First-principles data

Ni₃PtZn₄ in No. 123, spin-orbit: if heavy | the Boltzmann equation for a metal (on r2SCAN's electron-phonon coupling, with PBEsol's spin-orbit correction) | phonon-limited electrical resistivity at 300 K (r2SCAN, including any spin-orbit correction): 4.65 μΩ cm | electrical resistivity due to phonon scattering at 300 K in the direction of highest conductivity (r²SCAN plus any spin-orbit coupling correction): 3.87 μΩ cm | maximum-to-minimum directional resistivity ratio from r2SCAN with any spin-orbit coupling correction: 1.34 | electron MFP at 300 K (r²SCAN, incl. SOC correction if any): 27.7 nm | electron Drude lifetime τD at T = 300 K from r2SCAN, with spin–orbit correction if any: 30.0 fs
Ba₅Na₄Pb₂Sb₄ in No. 164 | optB86b-vdW | cell volume per atom: 35 Å^3/atom
RhSn in No. 189 | DFT (r2SCAN) | B0: 147 GPa
tungsten diboride (WB₂) in No. 166 | optB86b-vdW | ρ_calc: 11.88 g/cc | energy relative to the most stable decomposition products: 16 meV/atom | electronic DOS g(EF): 0.11 per eV per atom; vs experiment: WB2 (hexagonal): density = 12.75 g/cm³
AlAuTe₂ in No. 122 | hybrid DFT (HSE06) | calculated Eg (direct): 1.13 eV | calculated E_gap with SO coupling: 0.95 eV
zircon-type scandium vanadate | r2SCAN+rVV10 | shear modulus μ: 50 GPa | Young's modulus: 138 GPa
Co₈Sn in No. 139 | DFT (r2SCAN) | ρ_calc: 9.19 g/cc | energy relative to the most stable decomposition products: 96 meV/atom | energy of cohesion: 4.47 eV per atom | electronic DOS g(EF): 0.53 per eV per atom
sodium orthoniobate (Na₃NbO₄) in No. 12 | hybrid DFT (HSE06) | calculated Eg (direct): 5.67 eV
GeMn₅O₁₈Ti₃ in No. 8 | DFT (r2SCAN) | shear modulus μ: 80 GPa | Young's modulus: 210 GPa
NO₃S₄TaZr₃ in No. 12 | DFT (r2SCAN) | shear modulus μ: 24 GPa | Young's modulus: 60 GPa
NbSiTaTe₄ in No. 4 | r2SCAN+rVV10 | ρ_calc: 7.47 g/cc | energy relative to the most stable decomposition products: 0 meV/atom | energy of cohesion: 4.79 eV per atom
Cu₃Ga₅Y₂ in No. 99 | DFT (r2SCAN) | room-temperature resistivity: 17 μΩ cm
Ag₂LiSb in No. 194 | DFT (r2SCAN) | degree of current spin polarization (negative when minority-spin dominated): 0.00 % | minimum plasma frequency over all directions: 1.90 eV | largest plasma energy ħω_p along any direction: 3.22 eV | ρ0λ: 42.3 10⁻¹⁶ Ω m² | product of bulk resistivity and mean free path along the most favourable axis: 25.7 10⁻¹⁶ Ω m² | ρ × λ (worst-case axis): 62.5 10⁻¹⁶ Ω m²
Al₂NNiZr₃ in No. 227 | DFT-PBEsol | B0: 164 GPa
CuIrO2 in R-3m, temperature: 300 | Boltzmann equation in the hybrid HSE06 | average lattice thermal conductivity at 300 K (HSE06): 102.8 W m⁻¹ K⁻¹ | HSE06 Boltzmann-transport lattice thermal conductivity κl along the poorest-conducting direction at 300 K: 70.60 W m⁻¹ K⁻¹ | κL anisotropy (max/min) at 300 K from the HSE06 phonon BTE: 1.68 | average phonon linewidth-to-frequency ratio at 300 K from the Boltzmann transport equation with HSE06: 0.22 % | off-diagonal fraction κOD/κL at 300 K from phonon Boltzmann transport at the HSE06 level: 0.07 %
L12 ZrPt3 in Pm-3m, (110) surface | r2SCAN+rVV10 | electron work function: 4.5 eV